Computed values

Within ωB97M-V/SMD//B3LYP-D4, the Hf(OH)3-NH2 + HF/H3O⁺ reaction (aq, Hf–N cleavage, cluster model of oxidized Hf nitride surface) (3 additional explicit water molecules, 1 M preassociated etchant, incoming ligand binds to the metal first) (remark: this method missed its lab check; the metal has fewer neighbors than in many solids, so may react far more easily than its film; the metal may hold too few waters; ωB97M-V's barriers on metals are below measured ones) is found to have a ΔE‡_elec(gas) contribution to ΔG‡ (25 °C) of 117.1 kJ mol⁻¹, a continuum solvation component of the Gibbs free energy barrier at 25 °C of -78.2 kJ mol⁻¹, a contribution of the zero-point energy change to the free energy of activation at 25 °C of -1.0 kJ mol⁻¹, a thermal enthalpy component of the free energy barrier at 25 °C of -1.4 kJ mol⁻¹ and an entropy term (-TΔS) of the free energy barrier at 25 °C of 3.7 kJ mol⁻¹.

Within ωB97M-V/SMD//B3LYP-D4, HF2⁻-induced splitting of Sn(OH)3-OSn(OH)3 (SnO2 model cluster) at its Sn–O bond under aqueous conditions (6 additional explicit water molecules, 1 M etchant, pathway in which the metal first binds the incoming group) (remark: this method missed its lab check; the metal has fewer neighbors than in many solids, so may react far more easily than its film; the metal may hold too few waters; ωB97M-V's barriers on metals are below measured ones; forms with a further bridge, which can be much lower, were left out) is found to have a ΔE‡_elec(gas) contribution to ΔG‡ (25 °C) of 114.1 kJ mol⁻¹, a continuum solvation component of the Gibbs free energy barrier at 25 °C of -47.3 kJ mol⁻¹, a contribution of the zero-point energy change to the free energy of activation at 25 °C of -9.0 kJ mol⁻¹, a thermal enthalpy component of the free energy barrier at 25 °C of -2.1 kJ mol⁻¹ and an entropy term (-TΔS) of the free energy barrier at 25 °C of 4.4 kJ mol⁻¹.

the reaction in which OH⁻, accompanied by N(CH3)4⁺, splits the Si–N bond of the silicon nitride model fragment Si(NH2)3-N(SiH3)2 in an aqueous medium (3 extra explicit H2O, [preassociated etchant] = 1 M, associative mechanism) was studied in ωB97M-V/SMD//B3LYP-D4 (remark: this method missed its lab check; ωB97M-V's Si-N barriers are far below those from measured etch rates), where its ΔE‡_elec(gas) contribution to ΔG‡ (25 °C) equals -10.7 kJ mol⁻¹, its continuum solvation component of the Gibbs free energy barrier at 25 °C equals -2.0 kJ mol⁻¹, its contribution of the zero-point energy change to the free energy of activation at 25 °C equals 9.7 kJ mol⁻¹, its thermal enthalpy component of the free energy barrier at 25 °C equals -1.2 kJ mol⁻¹ and its entropy term (-TΔS) of the free energy barrier at 25 °C equals 56.2 kJ mol⁻¹.

Within ωB97M-V/SMD//B3LYP-D4, hydrolysis of the Ge–O bond in the GeO2 cluster model Ge(OH)3-OGe(OH)3 by H2O in aqueous solution (with 1 more explicit water, in pure H2O, adduct-forming associative path) (remark: this method missed its lab check) is found to have a ΔE‡_elec(gas) contribution to ΔG‡ (25 °C) of 12.3 kJ mol⁻¹, a continuum solvation component of the Gibbs free energy barrier at 25 °C of 9.5 kJ mol⁻¹, a contribution of the zero-point energy change to the free energy of activation at 25 °C of 5.3 kJ mol⁻¹, a thermal enthalpy component of the free energy barrier at 25 °C of -6.5 kJ mol⁻¹ and an entropy term (-TΔS) of the free energy barrier at 25 °C of 50.8 kJ mol⁻¹.

Within ωB97M-V/SMD//B3LYP-D4, the aqueous cleavage of the Si-Si bond of SiH-Si at a corner of a ten-atom cage cut from silicon and capped with H, as on a (111) face (a cluster model of silicon) by OH⁻ with N(CH3)4⁺ (3 further explicit waters, etchant at 1 mol/L, its parts already together, associative path) (remark: this method missed its lab check) is found to have a ΔE‡_elec(gas) contribution to ΔG‡ (25 °C) of -74.2 kJ mol⁻¹, a continuum solvation component of the Gibbs free energy barrier at 25 °C of 58.5 kJ mol⁻¹, a contribution of the zero-point energy change to the free energy of activation at 25 °C of 7.3 kJ mol⁻¹, a thermal enthalpy component of the free energy barrier at 25 °C of -0.4 kJ mol⁻¹ and an entropy term (-TΔS) of the free energy barrier at 25 °C of 58.7 kJ mol⁻¹.

Within ωB97M-V/SMD//B3LYP-D4, acid hydrolysis of the Si–C bond in the low-k organosilicate cluster model Si(CH3)(OH)2-CH3 by aqueous H3O⁺ (dissociative reaction path, 1 M etchant, 3 added explicit waters) (remark: this method missed its lab check; probably too high, as the hydronium must stay beside the bond) is found to have a ΔE‡_elec(gas) contribution to ΔG‡ (25 °C) of 46.0 kJ mol⁻¹, a continuum solvation component of the Gibbs free energy barrier at 25 °C of 55.8 kJ mol⁻¹, a contribution of the zero-point energy change to the free energy of activation at 25 °C of 2.9 kJ mol⁻¹, a thermal enthalpy component of the free energy barrier at 25 °C of -4.8 kJ mol⁻¹ and an entropy term (-TΔS) of the free energy barrier at 25 °C of 62.0 kJ mol⁻¹.

Si-O scission by H3PO4(aq) in SiF3-OGa(OH)2(H2O) (Ga silicate cluster) (with 3 extra explicit water molecules and 1 M etchant, via an associative route) was studied in ωB97M-V/SMD//B3LYP-D4 (remark: this method missed its lab check; the metal has fewer neighbors than in many solids, so may react far more easily than its film; the metal may hold too few waters; forms with a further bridge, which can be much lower, were left out), where its ΔE‡_elec(gas) contribution to ΔG‡ (25 °C) equals 55.1 kJ mol⁻¹, its continuum solvation component of the Gibbs free energy barrier at 25 °C equals -18.4 kJ mol⁻¹, its contribution of the zero-point energy change to the free energy of activation at 25 °C equals -0.9 kJ mol⁻¹, its thermal enthalpy component of the free energy barrier at 25 °C equals -3.8 kJ mol⁻¹ and its entropy term (-TΔS) of the free energy barrier at 25 °C equals 9.1 kJ mol⁻¹.

Within ωB97M-V/SMD//B3LYP-D4, Si–C bond breaking by HF molecules in aqueous solution for SiF3–C6H5, a cluster model of an unexposed or plasma-treated low-k dielectric film (with 3 extra explicit water molecules and 1 M etchant, via an associative route) (remark: this method missed its lab check) is found to have a ΔE‡_elec(gas) contribution to ΔG‡ (25 °C) of 84.9 kJ mol⁻¹, a continuum solvation component of the Gibbs free energy barrier at 25 °C of -25.2 kJ mol⁻¹, a contribution of the zero-point energy change to the free energy of activation at 25 °C of -2.2 kJ mol⁻¹, a thermal enthalpy component of the free energy barrier at 25 °C of 0.2 kJ mol⁻¹ and an entropy term (-TΔS) of the free energy barrier at 25 °C of 53.4 kJ mol⁻¹.

Within ωB97M-V/SMD//B3LYP-D4, Si-Si back-bond oxidation of edge SiF2-Si on an H-saturated Si10 cluster mimicking a (100) silicon face, by peroxyacetic acid and HF in water (3 additional explicit water molecules, 1 M preassociated etchant, stepwise oxidation) (remark: this method missed its lab check) is found to have a ΔE‡_elec(gas) contribution to ΔG‡ (25 °C) of -0.1 kJ mol⁻¹, a continuum solvation component of the Gibbs free energy barrier at 25 °C of -2.9 kJ mol⁻¹, a contribution of the zero-point energy change to the free energy of activation at 25 °C of 0.5 kJ mol⁻¹, a thermal enthalpy component of the free energy barrier at 25 °C of -1.1 kJ mol⁻¹ and an entropy term (-TΔS) of the free energy barrier at 25 °C of 61.3 kJ mol⁻¹.

H3PO4-assisted hydrolysis of the Si–O bond in the silicon oxynitride cluster model Si(NH2)(OH)2-OSiH3 in aqueous solution (with 3 extra explicit water molecules and 1 M etchant, via an associative route) was studied in ωB97M-V/SMD//B3LYP-D4 (remark: this method missed its lab check; probably overstates the barrier, as another protonated group would leave first; rough, as its top isn't a saddle), where its ΔE‡_elec(gas) contribution to ΔG‡ (25 °C) equals 195.8 kJ mol⁻¹, its continuum solvation component of the Gibbs free energy barrier at 25 °C equals -130.6 kJ mol⁻¹, its contribution of the zero-point energy change to the free energy of activation at 25 °C equals -8.0 kJ mol⁻¹, its thermal enthalpy component of the free energy barrier at 25 °C equals -0.1 kJ mol⁻¹ and its entropy term (-TΔS) of the free energy barrier at 25 °C equals -1.5 kJ mol⁻¹.

HF2⁻-induced splitting of Sc(OH)F(H2O)-OSc(OH)2(H2O) (Sc2O3 model cluster) at its Sc–O bond under aqueous conditions (3 additional explicit water molecules, 1 M etchant, pathway in which the metal first binds the incoming group) was studied in ωB97M-V/SMD//B3LYP-D4 (remark: this method missed its lab check; the metal has fewer neighbors than in many solids, so may react far more easily than its film; the metal may hold too few waters; ωB97M-V's barriers on metals are below measured ones; forms with a further bridge, which can be much lower, were left out), where its ΔE‡_elec(gas) contribution to ΔG‡ (25 °C) equals 46.5 kJ mol⁻¹, its continuum solvation component of the Gibbs free energy barrier at 25 °C equals 11.3 kJ mol⁻¹, its contribution of the zero-point energy change to the free energy of activation at 25 °C equals -3.9 kJ mol⁻¹, its thermal enthalpy component of the free energy barrier at 25 °C equals -0.8 kJ mol⁻¹ and its entropy term (-TΔS) of the free energy barrier at 25 °C equals -0.3 kJ mol⁻¹.

Within ωB97M-V/SMD//B3LYP-D4, hydrolysis of the Si–O bond in the SiO2 cluster model Si(OSiH3)(OH)2-OH by H2O in aqueous solution (in neat water with 3 additional explicit waters, associative route) (remark: this method missed its lab check) is found to have a ΔE‡_elec(gas) contribution to ΔG‡ (25 °C) of 5.3 kJ mol⁻¹, a continuum solvation component of the Gibbs free energy barrier at 25 °C of 10.2 kJ mol⁻¹, a contribution of the zero-point energy change to the free energy of activation at 25 °C of 17.0 kJ mol⁻¹, a thermal enthalpy component of the free energy barrier at 25 °C of -6.8 kJ mol⁻¹ and an entropy term (-TΔS) of the free energy barrier at 25 °C of 59.2 kJ mol⁻¹.

Within ωB97M-V/SMD//B3LYP-D4, the aqueous cleavage of the Zr-O bond of Zr(OSiH3)2(OH)-OSiH3 (a cluster model of a silicate of Zr) by water (3 extra explicit H2O, pure water, hydrolysis reaction) (remark: this method missed its lab check; the metal has fewer neighbors than in many solids, so may react far more easily than its film; the metal may hold too few waters; ωB97M-V's barriers on metals are below measured ones; forms with a further bridge, which can be much lower, were left out) is found to have a ΔE‡_elec(gas) contribution to ΔG‡ (25 °C) of 36.6 kJ mol⁻¹, a continuum solvation component of the Gibbs free energy barrier at 25 °C of 15.0 kJ mol⁻¹, a contribution of the zero-point energy change to the free energy of activation at 25 °C of -3.1 kJ mol⁻¹, a thermal enthalpy component of the free energy barrier at 25 °C of -2.9 kJ mol⁻¹ and an entropy term (-TΔS) of the free energy barrier at 25 °C of 6.3 kJ mol⁻¹.

H2PO4⁻-mediated Si–N bond breaking in the Si(NH2)2(OH)-NH2 cluster model of silicon nitride in water (with 3 extra explicit water molecules and 1 M etchant, via an associative route) was studied in ωB97M-V/SMD//B3LYP-D4 (remark: this method missed its lab check; ωB97M-V's Si-N barriers are far below those from measured etch rates), where its ΔE‡_elec(gas) contribution to ΔG‡ (25 °C) equals 92.0 kJ mol⁻¹, its continuum solvation component of the Gibbs free energy barrier at 25 °C equals -131.7 kJ mol⁻¹, its contribution of the zero-point energy change to the free energy of activation at 25 °C equals 14.7 kJ mol⁻¹, its thermal enthalpy component of the free energy barrier at 25 °C equals -1.5 kJ mol⁻¹ and its entropy term (-TΔS) of the free energy barrier at 25 °C equals 52.6 kJ mol⁻¹.

the aqueous oxidation of the Si-H bond of SiH(NH2)2-H (a cluster model of hydrogen-rich nitride or polysilazane) by peracetic acid (3 further explicit waters, etchant at 1 mol/L, multistep oxidation) was studied in ωB97M-V/SMD//B3LYP-D4 (remark: this method missed its lab check; probably overstates the barrier, as another protonated group would leave first), where its ΔE‡_elec(gas) contribution to ΔG‡ (25 °C) equals 34.3 kJ mol⁻¹, its continuum solvation component of the Gibbs free energy barrier at 25 °C equals 28.4 kJ mol⁻¹, its contribution of the zero-point energy change to the free energy of activation at 25 °C equals -5.7 kJ mol⁻¹, its thermal enthalpy component of the free energy barrier at 25 °C equals -1.6 kJ mol⁻¹ and its entropy term (-TΔS) of the free energy barrier at 25 °C equals 3.8 kJ mol⁻¹.

Within ωB97M-V/SMD//B3LYP-D4, Si–Si bond scission in SiH(OH)2-SiH3 (Si cluster model) by aqueous F⁻ in the presence of NH4⁺ (3 extra explicit H2O, [preassociated etchant] = 1 M, associative mechanism) (remark: this method missed its lab check) is found to have a ΔE‡_elec(gas) contribution to ΔG‡ (25 °C) of -6.5 kJ mol⁻¹, a continuum solvation component of the Gibbs free energy barrier at 25 °C of -9.5 kJ mol⁻¹, a contribution of the zero-point energy change to the free energy of activation at 25 °C of 8.8 kJ mol⁻¹, a thermal enthalpy component of the free energy barrier at 25 °C of -1.0 kJ mol⁻¹ and an entropy term (-TΔS) of the free energy barrier at 25 °C of 53.7 kJ mol⁻¹.

the aqueous cleavage of the Si-O bond of Si(CH=CH2)(CH3)2-OSiH3 (a cluster model of a silylated oxide or low-k film) by HF (with 3 extra explicit water molecules and 1 M etchant, via an associative route) was studied in ωB97M-V/SMD//B3LYP-D4 (remark: this method missed its lab check), where its ΔE‡_elec(gas) contribution to ΔG‡ (25 °C) equals 77.9 kJ mol⁻¹, its continuum solvation component of the Gibbs free energy barrier at 25 °C equals -39.0 kJ mol⁻¹, its contribution of the zero-point energy change to the free energy of activation at 25 °C equals 4.8 kJ mol⁻¹, its thermal enthalpy component of the free energy barrier at 25 °C equals -2.3 kJ mol⁻¹ and its entropy term (-TΔS) of the free energy barrier at 25 °C equals 57.1 kJ mol⁻¹.

hydrolysis of the Si–O bond in the SiO2 cluster model Si(OH)2F-OSi(OH)3 by H2O in aqueous solution (in neat water with 2 additional explicit waters, associative route) was studied in ωB97M-V/SMD//B3LYP-D4 (remark: this method missed its lab check), where its ΔE‡_elec(gas) contribution to ΔG‡ (25 °C) equals -43.2 kJ mol⁻¹, its continuum solvation component of the Gibbs free energy barrier at 25 °C equals 25.1 kJ mol⁻¹, its contribution of the zero-point energy change to the free energy of activation at 25 °C equals 21.6 kJ mol⁻¹, its thermal enthalpy component of the free energy barrier at 25 °C equals -9.5 kJ mol⁻¹ and its entropy term (-TΔS) of the free energy barrier at 25 °C equals 64.9 kJ mol⁻¹.

aqueous etching of the Si–O linkage of the cluster Si(OH)3-OB(OH)2, modelling borosilicate glass, by HF in combination with HCl (3 extra explicit H2O, [preassociated etchant] = 1 M, associative mechanism) was studied in ωB97M-V/SMD//B3LYP-D4 (remark: this method missed its lab check), where its ΔE‡_elec(gas) contribution to ΔG‡ (25 °C) equals -74.7 kJ mol⁻¹, its continuum solvation component of the Gibbs free energy barrier at 25 °C equals 50.1 kJ mol⁻¹, its contribution of the zero-point energy change to the free energy of activation at 25 °C equals 18.1 kJ mol⁻¹, its thermal enthalpy component of the free energy barrier at 25 °C equals -3.4 kJ mol⁻¹ and its entropy term (-TΔS) of the free energy barrier at 25 °C equals 61.3 kJ mol⁻¹.

the aqueous cleavage of the Hf-O bond of Hf(OH)3-OAl(OH)2(H2O) (a cluster model of doped or mixed HfO2) by water (3 further explicit waters, in pure water, hydrolysis) was studied in ωB97M-V/SMD//B3LYP-D4 (remark: this method missed its lab check; the metal has fewer neighbors than in many solids, so may react far more easily than its film; the metal may hold too few waters; ωB97M-V's barriers on metals are below measured ones; forms with a further bridge, which can be much lower, were left out), where its ΔE‡_elec(gas) contribution to ΔG‡ (25 °C) equals 57.7 kJ mol⁻¹, its continuum solvation component of the Gibbs free energy barrier at 25 °C equals -20.8 kJ mol⁻¹, its contribution of the zero-point energy change to the free energy of activation at 25 °C equals 9.7 kJ mol⁻¹, its thermal enthalpy component of the free energy barrier at 25 °C equals -6.5 kJ mol⁻¹ and its entropy term (-TΔS) of the free energy barrier at 25 °C equals 14.9 kJ mol⁻¹.

the aqueous cleavage of the Si-O bond of Si(OH)3-OH by acid hydrolysis with H3O⁺ (6 further explicit waters, etchant at 1 mol/L, associative path) was studied in ωB97M-V/SMD//B3LYP-D4 (remark: this method missed its lab check; probably too high, as the hydronium must stay beside the bond), where its ΔE‡_elec(gas) contribution to ΔG‡ (25 °C) equals -49.8 kJ mol⁻¹, its continuum solvation component of the Gibbs free energy barrier at 25 °C equals 42.9 kJ mol⁻¹, its contribution of the zero-point energy change to the free energy of activation at 25 °C equals 12.2 kJ mol⁻¹, its thermal enthalpy component of the free energy barrier at 25 °C equals -3.2 kJ mol⁻¹ and its entropy term (-TΔS) of the free energy barrier at 25 °C equals 59.4 kJ mol⁻¹.

hydrolysis of the Si–Ge bond in the SiGe cluster model Si(GeH3)(OH)2-GeH3 by H2O in aqueous solution (in neat water with 2 additional explicit waters, associative route) was studied in ωB97M-V/SMD//B3LYP-D4 (remark: this method missed its lab check; ωB97M-V's barriers for Ge and SiGe are far above those from measured etch rates), where its ΔE‡_elec(gas) contribution to ΔG‡ (25 °C) equals 69.2 kJ mol⁻¹, its continuum solvation component of the Gibbs free energy barrier at 25 °C equals -19.7 kJ mol⁻¹, its contribution of the zero-point energy change to the free energy of activation at 25 °C equals -11.9 kJ mol⁻¹, its thermal enthalpy component of the free energy barrier at 25 °C equals -2.0 kJ mol⁻¹ and its entropy term (-TΔS) of the free energy barrier at 25 °C equals 43.8 kJ mol⁻¹.

Within ωB97M-V/SMD//B3LYP-D4, Ge–Ge bond oxidation by H2O2 in water (Ge(SiH3)2(OH)-GeH3 cluster model of SiGe) (one-step oxidation, [etchant] = 1 M, 3 extra explicit H2O) (remark: this method missed its lab check; ωB97M-V's barriers for Ge and SiGe are far above those from measured etch rates) is found to have a ΔE‡_elec(gas) contribution to ΔG‡ (25 °C) of 26.8 kJ mol⁻¹, a contribution of the zero-point energy change to the free energy of activation at 25 °C of 2.8 kJ mol⁻¹ and a thermal enthalpy component of the free energy barrier at 25 °C of -3.3 kJ mol⁻¹.

aqueous-phase acidic Si–F hydrolysis with H3O⁺ in a Si(SiH3)3–F cluster representing silicon after halogen etching (explicit solvation by 2 extra waters, 1 molar etchant, direct channel, not via an adduct) was studied in ωB97M-V/SMD//B3LYP-D4 (remark: this method missed its lab check; probably too high, as the hydronium must stay beside the bond), where its ΔE‡_elec(gas) contribution to ΔG‡ (25 °C) equals -1.5 kJ mol⁻¹, its continuum solvation component of the Gibbs free energy barrier at 25 °C equals 27.9 kJ mol⁻¹, its contribution of the zero-point energy change to the free energy of activation at 25 °C equals 1.3 kJ mol⁻¹, its thermal enthalpy component of the free energy barrier at 25 °C equals 0.6 kJ mol⁻¹ and its entropy term (-TΔS) of the free energy barrier at 25 °C equals 48.1 kJ mol⁻¹.